When rock-salt InN (Fm-3m) is calculated with GFN1-xTB (tight binding), the longitudinal speed of sound in a polycrystal is 5.407 km/s, the transverse speed of sound in a polycrystal is 3.100 km/s and the elastic Debye temperature is 421.9 K. In experiments on InN (P63mc), the Debye temperature is 660 K (calorimetric, fit over narrow temperature range, heat capacity Debye fit).

We ran PW91 on Sn2GeSiO8 (I-4) (remark: doubtful: it includes the strain energy of another functional's geometry) and found that its formation energy is -1.77 eV per atom.